compound & symmetry & case & method & remark & result \\
\hline
4H-silicon carbide & - & Nb_C center, Nb_C(k) center in the 4H lattice, off-site geometry, q = +2, 1 unpaired electron, ignoring phonon scattering by electrons and holes, average over x, y and z & HSE06 (partly with r2SCAN force constants) + T-matrix and Boltzmann transport & the same calculation in r2SCAN missed its lab check on dopants that give free carriers; the defect's scattering is probably a little low; leaves out scattering by the defect's spin or reorientation; rough, as it's largely extrapolated to long waves; from a small supercell, whose images affect the defect strongly & lattice thermal conductivity at room temperature for a defect concentration of 1 × 10²¹ cm⁻³ 51.6 W m-1 K-1 \\
cubic C (carbon) & Fd-3m & Bi_C center, charge state +1, free-carrier scattering neglected & HSE06 (partly with r2SCAN force constants) + T-matrix and Boltzmann transport & the same calculation in r2SCAN missed its lab check on dopants that give free carriers; from a small supercell, whose images affect the defect strongly & lattice heat conductivity for 1 × 10¹⁷ defects per cubic centimetre at room temperature 2570 W m-1 K-1; κL at room temperature with 1 × 10¹⁸ defects/cm³ 2330 W m-1 K-1; lattice thermal conductivity κl (300 K, 1e19 defects/cm³) 1500 W m-1 K-1; κ_latt(300 K) at a defect concentration of 1×10²⁰ cm⁻³ 439 W m-1 K-1 \\
rhombohedral ZnInGaO4 (indium gallium zinc oxide) & R3m & Be_Ga center, ordered host, defect charge -1, carrier scattering of phonons omitted, direction-averaged & HSE06 (partly with r2SCAN force constants) + T-matrix and Boltzmann transport & the same calculation in r2SCAN missed its lab check on dopants that give free carriers; the defect's scattering is probably a little low; the real, disordered material conducts heat much less well & lattice heat conductivity for 1 × 10¹⁷ defects per cubic centimetre at room temperature 25.4 W m-1 K-1; κL at room temperature with 1 × 10¹⁸ defects/cm³ 25.3 W m-1 K-1; lattice thermal conductivity κl (300 K, 1e19 defects/cm³) 24.9 W m-1 K-1; κ_latt(300 K) at a defect concentration of 1×10²⁰ cm⁻³ 21.7 W m-1 K-1; lattice thermal conductivity at room temperature for a defect concentration of 1 × 10²¹ cm⁻³ 13.2 W m-1 K-1 \\
w-aluminum nitride & - & Na_i center, direction-averaged, q = +1, n_def = 1e20 cm⁻³, carrier-phonon scattering not included & PBEsol (partly with r2SCAN force constants) + T-matrix and Boltzmann transport & the same calculation in r2SCAN missed its lab check on dopants that give free carriers; the defect's scattering is probably a little low & kL (T = 300 K, boundary scattering length 20 nm) 27.1 W m-1 K-1; kL (T = 300 K, boundary scattering length 100 nm) 59.7 W m-1 K-1; kL (T = 300 K, boundary scattering length 1000 nm) 118 W m-1 K-1 \\
zinc-blende gallium(III) arsenide & F-43m & Zr_Ga center, charge state +1, free-carrier scattering neglected & PBEsol (partly with r2SCAN force constants) + T-matrix and Boltzmann transport & the same calculation in r2SCAN missed its lab check on dopants that give free carriers; the defect's scattering is probably a little low; from a small supercell, whose images affect the defect strongly & lattice heat conductivity for 1 × 10¹⁷ defects per cubic centimetre at room temperature 35.9 W m-1 K-1; κL at room temperature with 1 × 10¹⁸ defects/cm³ 35.2 W m-1 K-1; lattice thermal conductivity κl (300 K, 1e19 defects/cm³) 30.7 W m-1 K-1; κ_latt(300 K) at a defect concentration of 1×10²⁰ cm⁻³ 19.2 W m-1 K-1; lattice thermal conductivity at room temperature for a defect concentration of 1 × 10²¹ cm⁻³ 8.14 W m-1 K-1 \\
bixbyite In2O3 & Ia-3 & Hf on In's site, C2-symmetric In site, charge +1, no free-carrier scattering & r2SCAN + T-matrix and Boltzmann transport & this method missed its lab check on dopants that give free carriers; the defect's scattering is probably a little low & lattice heat conductivity for 1 × 10¹⁷ defects per cubic centimetre at room temperature 13.4 W m-1 K-1; κL at room temperature with 1 × 10¹⁸ defects/cm³ 13.4 W m-1 K-1; lattice thermal conductivity κl (300 K, 1e19 defects/cm³) 13.4 W m-1 K-1; κ_latt(300 K) at a defect concentration of 1×10²⁰ cm⁻³ 12.8 W m-1 K-1; lattice thermal conductivity at room temperature for a defect concentration of 1 × 10²¹ cm⁻³ 10.2 W m-1 K-1 \\
monoclinic hafnia & - & B_Hf center, defect charge -1, off-center B resembling an interstitial next to a vacancy, scattering by free carriers excluded, 1e20 defects per cm³, mean over crystal directions & HSE06 (partly with r2SCAN force constants) + T-matrix and Boltzmann transport & the same calculation in r2SCAN missed its lab check on dopants that give free carriers; the host's anharmonic force constants fit less well than usual & lattice thermal conductivity κL at room temperature in the mass-only approximation for defect scattering 12.2 W m-1 K-1 \\
zinc-blende aluminium phosphide & F-43m & As_Al center, charge state +2, free-carrier scattering neglected & HSE06 (partly with r2SCAN force constants) + T-matrix and Boltzmann transport & the same calculation in r2SCAN missed its lab check on dopants that give free carriers; the defect's scattering is probably a little low & lattice heat conductivity for 1 × 10¹⁷ defects per cubic centimetre at room temperature 105 W m-1 K-1; κL at room temperature with 1 × 10¹⁸ defects/cm³ 104 W m-1 K-1; lattice thermal conductivity κl (300 K, 1e19 defects/cm³) 95.9 W m-1 K-1; κ_latt(300 K) at a defect concentration of 1×10²⁰ cm⁻³ 60.3 W m-1 K-1; lattice thermal conductivity at room temperature for a defect concentration of 1 × 10²¹ cm⁻³ 22.6 W m-1 K-1 \\
diamond cubic silicon & - & Nb_Si center, defect charge +1, Nb in a relaxed off-site position, scattering by free carriers excluded & PBEsol (partly with r2SCAN force constants) + T-matrix and Boltzmann transport & the same calculation in r2SCAN missed its lab check on dopants that give free carriers; from a small supercell, whose images affect the defect strongly & lattice heat conductivity for 1 × 10¹⁷ defects per cubic centimetre at room temperature 131 W m-1 K-1; κL at room temperature with 1 × 10¹⁸ defects/cm³ 126 W m-1 K-1; lattice thermal conductivity κl (300 K, 1e19 defects/cm³) 103 W m-1 K-1; κ_latt(300 K) at a defect concentration of 1×10²⁰ cm⁻³ 55.3 W m-1 K-1 \\
wurtzite zinc(II) oxide & P63mc & Cd_Zn center, neutral point defects, number density 1·10²⁰ cm⁻³ & r2SCAN + T-matrix and Boltzmann transport & this method missed its lab check & κ_lat perpendicular to c at room temperature 32.4 W m-1 K-1; c-axis lattice thermal conductivity κL at room temperature 36.5 W m-1 K-1 \\
MgO & Fm-3m & interstitial Li, charge +1, no free-carrier scattering & r2SCAN + T-matrix and Boltzmann transport & this method missed its lab check on dopants that give free carriers; the defect's scattering is probably a little low & lattice heat conductivity for 1 × 10¹⁷ defects per cubic centimetre at room temperature 53.8 W m-1 K-1; κL at room temperature with 1 × 10¹⁸ defects/cm³ 53.6 W m-1 K-1; lattice thermal conductivity κl (300 K, 1e19 defects/cm³) 52.2 W m-1 K-1; κ_latt(300 K) at a defect concentration of 1×10²⁰ cm⁻³ 42.8 W m-1 K-1; lattice thermal conductivity at room temperature for a defect concentration of 1 × 10²¹ cm⁻³ 23.3 W m-1 K-1 \\
wurtzite gallium(III) nitride & - & Mg_Ga center, direction-averaged, defect charge -1, carrier-phonon scattering not included & r2SCAN + T-matrix and Boltzmann transport & this method missed its lab check on dopants that give free carriers; the defect's scattering is probably a little low & lattice heat conductivity for 1 × 10¹⁷ defects per cubic centimetre at room temperature 240 W m-1 K-1; κL at room temperature with 1 × 10¹⁸ defects/cm³ 239 W m-1 K-1; lattice thermal conductivity κl (300 K, 1e19 defects/cm³) 225 W m-1 K-1; κ_latt(300 K) at a defect concentration of 1×10²⁰ cm⁻³ 166 W m-1 K-1; lattice thermal conductivity at room temperature for a defect concentration of 1 × 10²¹ cm⁻³ 75.6 W m-1 K-1 \\
cubic BN (boron nitride) & F-43m & Ga_B center, neutral point defects, number density 1·10²⁰ cm⁻³ & r2SCAN + T-matrix and Boltzmann transport & this method missed its lab check & kL (T = 300 K, boundary scattering length 20 nm) 56.5 W m-1 K-1; kL (T = 300 K, boundary scattering length 100 nm) 136 W m-1 K-1; kL (T = 300 K, boundary scattering length 1000 nm) 230 W m-1 K-1 \\
tetragonal germania & - & Ga_Ge center, direction-averaged, defect charge -1, carrier-phonon scattering not included & HSE06 (partly with r2SCAN force constants) + T-matrix and Boltzmann transport & the same calculation in r2SCAN missed its lab check on dopants that give free carriers; the defect's scattering is probably a little low & lattice heat conductivity for 1 × 10¹⁷ defects per cubic centimetre at room temperature 52.5 W m-1 K-1; κL at room temperature with 1 × 10¹⁸ defects/cm³ 52.4 W m-1 K-1; lattice thermal conductivity κl (300 K, 1e19 defects/cm³) 52.2 W m-1 K-1; κ_latt(300 K) at a defect concentration of 1×10²⁰ cm⁻³ 50.4 W m-1 K-1; lattice thermal conductivity at room temperature for a defect concentration of 1 × 10²¹ cm⁻³ 40.3 W m-1 K-1 \\
α-aluminum oxide & R-3c & W_Al center, direction-averaged, q = +3, n_def = 1e20 cm⁻³, carrier-phonon scattering not included & r2SCAN + T-matrix and Boltzmann transport & this method missed its lab check on dopants that give free carriers; the defect's scattering is probably a little low & lattice thermal conductivity κL at room temperature including only the force-constant perturbation of the defect 30.5 W m-1 K-1 \\
β-gallium(III) oxide & - & Cr_Ga center, octahedral Ga position, charge q = 0, spin moment 3 μB, defect density 1e20 cm⁻³, isotropic average & HSE06 (partly with r2SCAN force constants) + T-matrix and Boltzmann transport & the same calculation in r2SCAN missed its lab check; leaves out scattering by the defect's spin or reorientation & kL (T = 300 K, boundary scattering length 20 nm) 5.48 W m-1 K-1; kL (T = 300 K, boundary scattering length 100 nm) 8.80 W m-1 K-1; kL (T = 300 K, boundary scattering length 1000 nm) 13.2 W m-1 K-1 \\
zinc-blende indium(III) phosphide & - & Si_In center, q = +1, defect density 1×10²⁰ cm⁻³, without phonon-carrier scattering & HSE06 (partly with r2SCAN force constants) + T-matrix and Boltzmann transport & the same calculation in r2SCAN missed its lab check on dopants that give free carriers; the defect's scattering is probably a little low & lattice thermal conductivity κL at room temperature including only the force-constant perturbation of the defect 44.8 W m-1 K-1 \\
zinc-blende AlAs & F-43m & F on As's site, charge +2, F relaxed off the site, no free-carrier scattering, 1e20 defects/cm³ & PBEsol (partly with r2SCAN force constants) + T-matrix and Boltzmann transport & the same calculation in r2SCAN missed its lab check on dopants that give free carriers; the defect's scattering is probably a little low & kL (T = 300 K, boundary scattering length 20 nm) 4.97 W m-1 K-1; kL (T = 300 K, boundary scattering length 100 nm) 8.57 W m-1 K-1; kL (T = 300 K, boundary scattering length 1000 nm) 13.8 W m-1 K-1 \\
AlSb & F-43m & N on Sb's site, neutral, 1e20 defects/cm³ & HSE06 (partly with r2SCAN force constants) + T-matrix and Boltzmann transport & the same calculation in r2SCAN missed its lab check & lattice thermal conductivity κL at room temperature in the mass-only approximation for defect scattering 34.1 W m-1 K-1; lattice thermal conductivity κL at room temperature including only the force-constant perturbation of the defect 32.7 W m-1 K-1 \\